DFT results

Crystal, Space group, System, Functional, Remark, Result
amorphous SiO_x (x = 1.5) in a supercell of composition Si44O66, -, "reaction Si-O + NH3 → Si-NH2 + H-O of one molecule with one Si-O bond, single representative bond, d(Si–O) = 1.62 Å, ∠Si–O–Si = 150°, attacked Si bonded to 3 O + 1 Si, leaving O to 2 Si", PBE0-D3(BJ) on r2SCAN+rVV10 geometries, not checked against measurements; the glass is a bond-switching model, reactant complex energy with respect to the isolated molecule and the empty glass -0.48 eV
amorphous Ga-Zn-O with Ga:Zn = 1:2, -, "Zn atom (bonded to 4 O at 1.91 to 2.03 Å), no defects, quench #6", LAK on r2SCAN geometries, "such values missed their lab check; a learned potential made the glass; the sign means little, as η is near 1", ⁶⁷Zn quadrupole coupling constant (C_Q) 16.8 MHz
diffusion of the pair of substitutional Sn and a vacancy on Si sites along the (112)[1-10] symmetric tilt grain boundary in C11b MoSi2, -, -, RPBE, not checked against measurements, segregation energy relative to the same defect in bulk MoSi2 (negative = favourable) -3.00 eV
Ga7AlAs8, F-43m, "Gd on Ga's site, an ordered alloy, on the 24g site with 4 As neighbours at a mean 2.46 Å", DD-RSH-CAM, -, only stable charge state 0.00 e